Computed values

Formula & Method & Result \\
\hline
Ag2BaS2(0001) [P-3m1] on C(111) [Fd-3m] & r²SCAN+rVV10 & shortest distance across 2.05 Å \\
KI(100) [Fm-3m] on InTaO4(010) [P2/c] & r²SCAN+rVV10 & work of separation 0.754 J/m²; shortest distance across 2.75 Å; interface dipole -1.24 eV \\
Mg(0001) [P6_3/mmc] on Gd2O3(110) [Ia-3] & r²SCAN+rVV10 & shortest distance across 1.96 Å; interface dipole 2.33 eV \\
BiCuS2(100) [Pnma]/Ge(111) [Fd-3m] heterojunction, coincidence cell 2 & r²SCAN+rVV10 with HSE06 band edges & valence offset (film less substrate) -0.851 eV; conduction offset (film less substrate) -0.320 eV \\